Computed values

CrNi2Zn (space group P4/mmm)
functional: r2SCAN
chromium 3d density of states at the Fermi energy per eV per chromium atom: 0.90
nickel 3d density of states at the Fermi energy per eV per nickel atom: 0.80
zinc 3d density of states at the Fermi energy per eV per zinc atom: 0.009

Mn₄PuS₈ (space group R3̄m, rhombohedral)
functional: r2SCAN
Mn–S nearest-neighbor distance: 2.40 Å
Pu–S nearest-neighbor distance: 2.75 Å

GdTa₃O₉ (space group P2₁/m, monoclinic)
functional: r2SCAN
elastic modulus c46: -3.9 GPa

Cs₂CaMnI₆ (space group P3̄m1, trigonal)
functional: r2SCAN+U+rVV10 shifted to the HSE06 gap
energy at which direct absorption first reaches 1 per micrometre: 4.09 eV
theoretical energy difference ΔE (absorption onset minus band gap): 0.31 eV
energy at which direct absorption first reaches 10 per micrometre: 4.46 eV
direct contribution to the absorption coefficient at 589 nm: 0.00 per μm
ideal solar cell efficiency η (thickness L = 0.5 μm, direct absorption): 0.1 %

CaAu₂BiSb (space group P2₁/m, monoclinic)
functional: r2SCAN+rVV10
Fermi-level density of states g(E_F) in the presence of SOC: 0.18 per eV per atom

CaCu₃Ga₂Ru₂O₁₂ (space group Pn3̄, cubic)
functional: r2SCAN+U
net spin moment: 0.1 μB/atom

Ti₃CAs (space group Cmcm, orthorhombic)
functional: r2SCAN
cell volume per atom: 14 Å^3/atom

Mn2V3O8 (space group C2/m)
functional: r2SCAN+U
mean Mn spin magnetic moment including the spin polarization it induces: 5 μ_B